We ran r²SCAN on a neutral C vacancy in TiHfCN [R3m] (28-atom cell, from the pure elements) and found that its formation energy is 1.8 eV.
We ran GGA-PBE on the (110) surface of TiMoFe2 [P4/mmm] (8.3 Å film) and found that its density of states within about 0.2 eV of the Fermi level is 1.145 states/eV per atom, its spin polarisation near the Fermi level is -12.90 % and its largest spin moment on one atom is 1.307 μB.
When a neutral Cr-on-Fe antisite in CrFeB4 [P-6m2] (24-atom cell, from the pure elements) is calculated with GGA-PBEsol, the formation energy is 0.1 eV.
We ran GGA-PBEsol on fluorine on the oxygen site (F(O)) in cuprite Cu2O (sublattice concentration 1/8) and found that its lattice constant a is 4.291 Å and its mean distance from the doped site to its 4 nearest neighbours is 1.999 Å.